First-principles data

NbGaCa2O6(111) surface (#12), terminated by half a plane of O over half a plane of O and O by r2SCAN -> position of filled surface states above the valence band edge 0.39 eV, half the trace of the surface stress tensor (tensile positive) 0.4 N/m
Na3Th(PO4)(P2O7) (P-1), (001) surface, ending in half a plane of O over Na, from the bulk band edges by HSE06 -> electron affinity χ 1.24 eV